Calculated properties

double perovskite WCdBa2O6 | HSE06 hybrid DFT | computed least direct gap: 4.74 eV
Rh2RuB2 [R3m, rhombohedral] | DFT (PBE) | net moment: 0.00 μB per atom
spinel FeMn2O4 [I41/amd, tetragonal] | r2SCAN+U | largest atomic moment: 3.74 μB | magnetisation: 0.61 T | size of the spin polarisation at Fermi level: 100 % | lead of parallel spins over the best other order: -233 meV per magnetic atom [experiment: FeMn2O4 (spinel): saturation moment per atom = 0.221 μB]
CrTl3F6 [Fm-3m, cubic] | r2SCAN+U | net moment: 0.00 μB per atom
CoLi2O3 [C2/m, monoclinic], u: 12.0, double counting: following, kelvin: 600 | PBEsol+DMFT at 600 K with U = 12 eV, paramagnetic | paramagnet's gap by DMFT: 0.3 eV | paramagnet's largest lasting local moment along one axis by DMFT: 1.0 μB | largest instantaneous local moment along one axis by DMFT: 1.57 μB
Pb2TlPd [Cmce, orthorhombic] | r2SCAN meta-GGA | net moment: 0.00 μB per atom
Pt3Zr5 [P63/mcm, hexagonal] | DFT (PBE) | volume: 20.1 Å³ per atom
Ir5Sb3Te5Se2 [Cm] | r2SCAN+rVV10 | volume: 22.9 Å³ per atom
Zr2Ni3Si4 [Cmce] | r2SCAN meta-GGA | volume: 13.5 Å³ per atom
Be2As2O7 [P-31m, trigonal] | r2SCAN+rVV10 | shear modulus: 60 GPa | Young's modulus: 155 GPa
MnAgO2 [C2/m, monoclinic], double counting: following, kelvin: 600 | PBEsol+DMFT at 600 K | magnetic ions' share of the states at the poorer edge of the gap by DMFT, taken as 0 if there is no gap or a wide band sets it: 38 %
NbCo2Si [I4/mmm, tetragonal], no spin | r2SCAN meta-GGA | density: 8.08 g/cm³ | cohesive energy: 5.38 eV/atom | states at Fermi level: 1.376 per eV per atom
calcite-type VBO3, transition: Curie | r2SCAN fit to orders | Curie-Weiss temperature by the fit to orders: 122 K | magnon bandwidth by the fit to orders: 68 meV | spin-wave stiffness by the fit to orders: 64 meV Å²
Tl2LiBr3 [Cmcm, orthorhombic] | r2SCAN+rVV10 | volume: 29.7 Å³ per atom
In2Rb2H3 [C2/m, monoclinic] | r2SCAN meta-GGA | density: 3.73 g/cm³ | energy above competing phases: 20 meV/atom | cohesive energy: 2.13 eV/atom
cotunnite-type PbF2 | G0W0 from r2SCAN (with r2SCAN's spin-orbit coupling added) | computed least direct gap by G0W0 with spin-orbit coupling: 6.63 eV | computed excess of the least direct gap over the band gap by G0W0 with spin-orbit coupling: 0.31 eV
FeCs3Br5 [I4/mcm, tetragonal] | DFT (PBE) | density: 3.74 g/cm³ | energy above competing phases: 4 meV/atom | cohesive energy: 2.94 eV/atom
CsFe2F6 [Imma] | r2SCAN+rVV10 | largest atomic moment: 3.76 μB | magnetisation: 0.00 T | size of the spin polarisation at Fermi level: 0.0 % | lead of parallel spins over the best other order: -55 meV per magnetic atom
MnHPO4 [Cc, monoclinic] | r2SCAN+U | volume: 10.8 Å³ per atom
MoTi3B6 [Amm2, orthorhombic] | r2SCAN meta-GGA | shear modulus: 248 GPa | Young's modulus: 569 GPa
Fe2NiF6 [Cmmm, orthorhombic] | r2SCAN+U | density: 4.42 g/cm³ | energy above competing phases: 5 meV/atom
FeVO3 [R-3] | r2SCAN meta-GGA | energy of formation: -2.19 eV per atom
VLa2O5 [I4mm, tetragonal] | r2SCAN meta-GGA | energy of formation: -3.30 eV per atom
Ir3Ni3Mo2 [P-6m2, hexagonal] | r2SCAN meta-GGA | energy of formation: -0.19 eV per atom